DFT results

[r2SCAN] cubic perovskite BaBiO3: magnetic moment = 0.0 μB per atom
[PBEsol] CaZn2 (Imma, No. 74): phonon-limited resistivity at 300 K along the best direction = 17.81 μΩ cm, ratio of the highest to the lowest resistivity by direction = 1.33, resistivity at 300 K of a square wire 8 nm wide = 35.0 μΩ cm
[r2SCAN+rVV10] NaLaRhH6 (Pmmm, No. 47): spin polarisation of the current, negative for the minority spin = 0.0 %, root-mean-square Fermi velocity = 8.22 10⁵ m/s, lowest plasma frequency of any direction = 0.90 eV, resistivity times mean free path = 39.5 10⁻¹⁶ Ω m², resistivity times mean free path, along the best axis = 15.5 10⁻¹⁶ Ω m², resistivity times mean free path, along the worst axis = 246.6 10⁻¹⁶ Ω m²
[HSE06] BaSnF4 (P4/nmm): calculated least direct gap = 4.51 eV
[phonons alone in r2SCAN, at 300 K] CdI2-type NiTe2: mean free path of electrons at 300 K in r2SCAN = 6.4 nm
[r2SCAN] WOBr3 (C2/m, No. 12): electronic permittivity = 5.48, lowest optical vibration = 25 cm⁻¹, highest vibration at Γ, with the longitudinal shift = 747 cm⁻¹, largest principal refractive index = 2.69, largest principal Born charge of W = 11.49 e
[a calculation of effective masses (r2SCAN on HSE06+D3's structure, without spin-orbit coupling)] Hf3Se2S7 (P-1, No. 2): mean hole mass = 0.83 mₑ, density-of-states mass of the electrons = 1.51 mₑ, electron mass in the lightest direction = 0.07 mₑ, electrons' distance to the next band at their edge = 0.23 eV, density-of-states mass of the holes = 1.75 mₑ, hole mass in the lightest direction = 0.40 mₑ
[r2SCAN] RbK7ZnSn (P3m1): formation energy = -0.1 eV per atom